HSE12s run on LuFr₃F₆ in I4/m finished: theoretical band gap = 7.79 eV
evGW@r2SCAN run on Cd₃MgTeS₃ in Cm finished: theoretical band gap = 2.67 eV
LDA+SOC run on CuCa₂Si in Amm2, in the unit cell of Ca₂IrSi finished: theoretical band gap = 0.00 eV
HSE06 run on AlPTe₃Se in P1 finished: theoretical band gap = 1.09 eV
r2SCAN+SOC run on Au₂ScHgSi₂ in P6̄m2, +3% isotropic strain within the (0001) plane finished: theoretical band gap = 0.00 eV
HSE06 run on rutile GeO2 in P42/mnm finished: theoretical band gap = 3.82 eV [experiment: band gap = 4.6 eV (rutile)]
LDA run on Cd₅Sr in P6/mmm finished: theoretical band gap = 0.00 eV
HSE06 run on PbCo₂Fe in Fm3̄m finished: theoretical band gap = 0.00 eV
M05-2X run on AlRbPH in P6₃mc finished: theoretical band gap = 4.87 eV
r2SCAN+D3(BJ)-ATM run on Zn₃BeO₄ in I4̄2m, at p = 5 GPa finished: theoretical band gap = 2.23 eV
HSE06 run on GaInAs₂ in I4̄2d finished: theoretical band gap = 0.77 eV [experiment: Ga0.5In0.5As (alloy, F-43m): band gap = 0.72 eV (polycrystal, 300 K, direct, n = 5e16 to 2.5e18 cm-3, photoconductivity)]
RS-DDH run on SnCa₂O₄ in Pbam, at p = 6 GPa finished: theoretical band gap = 5.60 eV [experiment: SnCa2O4 (Pbam) at ambient pressure: band gap = 5.05 eV]